DFT results

formula; symmetry; case; functional; result
tetragonal GaCe2Sb4As; I4mm, no. 107; -; r2SCAN; "lattice constant a 4.430 Å; lattice constant c 20.16 Å; density 7.652 g/cm³; mean distance to the nearest neighbour 3.129 Å; shortest distance from As to its first shell of neighbours 3.133 Å; longest distance from As to its first shell of neighbours 3.504 Å"
EuRu2GaAs; I4mm; -; PBE; "lattice constant a 4.302 Å; lattice constant c 10.16 Å; density 8.804 g/cm³; mean distance to the nearest neighbour 2.612 Å; shortest distance from Ru to its first shell of neighbours 2.422 Å; longest distance from Ru to its first shell of neighbours 2.483 Å"
monoclinic ordered Ta0.25Nb0.75Se2; P2/m, no. 10; (100) plane strained biaxially by +1.5%; r2SCAN; "lattice constant a 5.804 Å; lattice constant b 3.543 Å; lattice constant c 13.32 Å; density 6.614 g/cm³; mean distance to the nearest neighbour 2.568 Å; shortest distance from Nb to its first shell of neighbours 2.567 Å"
orthorhombic Co2VTiSi2; Pmn2_1, no. 31; (001) plane strained biaxially by -0.75%; PBE; "lattice constant a 3.595 Å; lattice constant b 5.988 Å; lattice constant c 6.917 Å; density 6.086 g/cm³; mean distance to the nearest neighbour 2.352 Å; shortest distance from V to its first shell of neighbours 2.527 Å"